Computed values

compound; space group; functional; effective mass of electrons [m₀]
CaTiF6; R-3; r2SCAN; 10.00
TlCu7S4; P4/n; r2SCAN; 0.38
Na2Li3TlBr6; C2/m; r²SCAN+rVV10; 0.58
orthorhombic RbLi₂Be₂H₇; Pnma; r2SCAN; 0.71
tetragonal RbKNa₂Se₂; P4mm; r²SCAN+rVV10; 0.27
LiYNpS4; Imma; r²SCAN+rVV10; 8.90
monoclinic ordered Cs₀.₄Rb₀.₆H; C2/m; r²SCAN+rVV10; 0.55
Na4CdZnSi4O12; C2; r2SCAN; 0.54
monoclinic C₁₃H₁₃N₃O₄; Pc; r²SCAN+rVV10; 14.00
orthorhombic LiEu₃SiO₄Cl₃; Pmna; r2SCAN; 0.50
trigonal KCaRhCl₆; P3̄1c; r²SCAN+rVV10; 21.00
monoclinic CsRbTl₂Br₄; P2/m; r²SCAN+rVV10; 0.47
trigonal NaLiTa₂Se₄; P3̄m1; r2SCAN; 0.55
Cs2Rb3Br3F2; I4/mmm; r²SCAN+rVV10; 0.47
cubic TlBH₄; F4̄3m; r2SCAN; 1.10
monoclinic NiMn₂(PO₄)₃; C2; r²SCAN+U; 1.60